Calculated properties

a single Cu adatom on Ru(0001) under 3% of biaxial tension was studied in transition-state theory on PBEsol with r2SCAN+rVV10's prefactor (remark: not checked against measurements; only a scale, as the barrier is under 3 kT), where its rate per path of hopping in the easiest direction (400 °C) equals 1.6e+11 s⁻¹. Within transition-state theory on PBEsol, a single Ru adatom on Cu(111) with Mn in a quarter of its top layer (remark: not checked against measurements; a lower route may have been missed; functionals disagree on its spin; the added element's arrangement is assumed) is found to have a rate per path of hopping in the easiest direction (25 °C) of 2300 s⁻¹, a rate per path of hopping in the easiest direction (100 °C) of 140000 s⁻¹, a rate per path of hopping in the easiest direction (250 °C) of 1.6e+07 s⁻¹ and a rate per path of hopping in the easiest direction (400 °C) of 2.1e+08 s⁻¹.